First-principles data

According to optB88-vdW//rev-vdW-DF2, CH3OH adsorbed on Al-terminated θ-CuAl2(001) (remark: the same calculation in rev-vdW-DF2 missed its lab check on binding energies) has a ΔG_ads (harmonic approximation, 200 °C, 10 Pa) of 0.37 eV, a ΔG_ads (harmonic approximation, 300 °C, 10 Pa) of 0.61 eV and a ΔG_ads (harmonic approximation, 400 °C, 10 Pa) of 0.84 eV.
At the scalar-relativistic Hartree-Fock level, the Cu–Hf pair (neutral atoms, isolated) (lowest-energy state found, with respect to the isolated atoms) (remark: not checked against measurements; lacks spin-orbit coupling, which matters here) shows an interaction energy at a separation of 1 Å of 142.8 eV, an interaction energy at a separation of 1.1 Å of 88.33 eV, an interaction energy at a separation of 1.2 Å of 55.34 eV, an interaction energy at a separation of 1.3 Å of 35.21 eV, an interaction energy at a separation of 1.4 Å of 22.90 eV and an interaction energy at a separation of 1.5 Å of 15.29 eV.
At the HSE06-D3(BJ)//r2SCAN+rVV10 level, an inhibitor layer of butylphosphonic acid (bound by BuPO3H2 + OH* → PC4H10O3* + H2O) on Cu2O(100) with 5.6 bridging OH per nm² (a model of copper's native oxide) (1.43 nm² cell) (remark: r2SCAN+rVV10 missed its lab check on layers' densities and losses) shows a stepwise reaction energy per added molecule for a coverage increase from 4.2 to 4.9 molecules/nm² of -0.18 eV and a stepwise reaction energy per added molecule for a coverage increase from 4.9 to 5.6 molecules/nm² of -1.07 eV.
At the r²SCAN level, Zr-Si divacancy in ZrSi (Cmcm) (remark: this method missed its lab check on diffusion in compounds; a lower path may exist) shows a migration energy along the b axis of 2.88 eV and a Qb (formation plus migration), stoichiometric composition at 300 °C of 6.78 eV.
At the transition-state theory on ωB97M-V//r2SCAN+rVV10 with a CCSD(T) cluster correction level, the reaction Si2H6(g) → Si2H5* + H* (dissociative adsorption; Si2H5 goes to the Ge atom and H to the Si atom) at the two atoms of one dimer (bare Si and bare Ge) on otherwise H-terminated Si(001)-(2×1) (2.36 nm² surface cell) (remark: r2SCAN+rVV10 missed its lab check on barriers) shows a log10[k(800 °C)/s⁻¹], starting from the adsorbed state of 10.8 and a log10[k(1000 °C)/s⁻¹], starting from the adsorbed state of 11.0.
According to r2SCAN ΔSCF on r2SCAN+rVV10 geometries, a C atom (bonded to 3 H and N) of gaseous methylhydrazine (MeNHNH2) (isolated, in vacuum) has a C 1s XPS binding energy on the vacuum scale with single-line experimental calibration of 291.58 eV, an EB(C 1s) − EB(C 1s of C bonded to 4 H in gas-phase CH4) of 0.74 eV, an initial-state term of ΔEB(C 1s) relative to C attached to 4 H in CH4 gas of 1.12 eV and a C 1s final-state shift (screening part only) vs. C bonded to 4 H in CH4(g) of -0.38 eV.
At the transition-state theory on r2SCAN+rVV10 level, the reaction Mo(PhEt)2 → Mo(PhEt)* + PhEt (Mo(PhEt)2 = bis(ethylbenzene)molybdenum) on hydroxylated (-111) surface of monoclinic ZrO2, with 4.5 bridging OH groups per nm² (1.33 nm² periodic slab, gas held at 10 Pa) (remark: this method missed its lab check on sticking probabilities; a higher saddle may lie on the way; a lower path may exist; an upper limit) shows a log10 of net reaction events per site per second at 150 °C, disregarding competing reactions of -8.9, a log10 of net reaction events per site per second at 250 °C, disregarding competing reactions of -7.4, a log10 of net reaction events per site per second at 350 °C, disregarding competing reactions of -6.4 and a log10 of net reaction events per site per second at 450 °C, disregarding competing reactions of -5.6.
According to ωB97M-V/SMD//B3LYP-D4, the first transition state in the aqueous oxidation of the Si-Ge bond of SiH2(OH)-GeH3 (a cluster model of SiGe) by H2O2 (3 further explicit waters, etchant at 1 mol/L, multistep oxidation; at this point: Si-O forms and 2 H transfers) has a Wiberg bond index of the Si–Ge bond to the leaving group of 0.91, a net atomic charge of the silicon centre from intrinsic atomic orbitals of 0.92 e, an intrinsic atomic orbital (IAO) charge of the departing germanium of 0.10 e and a Wiberg bond order (WBO) of the forming silicon–oxygen bond of 0.42.